Simulation summary

optB86b-vdW run on (HF)₄(NF₃) [P1] finished: density = 1.78 g/cm³, energy above competing phases = 26 meV/atom
r2SCAN run on CaZnB₂ [R3m] finished: volume = 13.4 Å³ per atom
r2SCAN+rVV10, for the best-conducting or the mean polarisation run on SrPbI [P4/nmm] finished: energy of the lowest plasmon for the best-conducting or the mean polarisation = 2.60 eV
r2SCAN run on ordered K₀.₅Na₀.₅B₅C [I4mm] (remark: without LO-TO splitting) finished: highest zone-center phonon frequency = 1308 cm⁻¹
r2SCAN run on Ba₂MgGa₃ [P6/mmm] finished: largest atomic moment = 0.10 μB, magnetisation = 0.04 T, size of the spin polarisation at Fermi level = 22 %
r2SCAN, from the optical spectrum run on Pd2AsTe3Se3 [R3], wavelength: 633, thickness: 10 finished: plasma energy of the free electrons = 4.73 eV
PBE run on YCdSn₂ [P4/mmm] finished: net magnetic moment = 0.00 μB per atom
r2SCAN with independent particles and HSE06's gap, at long wavelengths run on NbSbO₄ [Pnna] finished: long-wave birefringence by independent particles = 0.064, long-wave refractive index by independent particles = 2.29 [experimental value: NbSbO4 (stibiocolumbite, Pna21): refractive index = 2.42 (at 589 nm, least principal value)]
r2SCAN, from the optical spectrum run on LuCuAl [P-62m] finished: plasma energy of the free electrons = 4.40 eV
r2SCAN run on LiNi₂Ga₃ [Immm] finished: formation energy = -0.36 eV per atom
PBEsol run on Hf3C2As [P63/mmc], wavelength: 633, thickness: 10 finished: least plasma energy over polarisations = 2.76 eV, ratio of the second-greatest to the greatest of the three principal plasma energies = 1, reflectance at 633 nm = 60 %, plasmonic quality −ε1/ε2 at 633 nm = 0.18, lightness L* = 76, redness a* = 5
G0W0 with spin-orbit coupling run on Na3AuS2 [R-3c] finished: computed band gap = 4.31 eV
r2SCAN run on NaBiMgO₄ [Imma] finished: net magnetic moment = 0.00 μB per atom
r2SCAN+rVV10 run on Cs2NiSb2 [Cmcm] finished: volume = 36.1 Å³ per atom
r2SCAN run on ZnGaAl₂Sb₄ [I4̄2m] finished: volume = 28.9 Å³ per atom
r2SCAN run on K3VO4 [Pmn21] finished: net magnetic moment = 0.00 μB per atom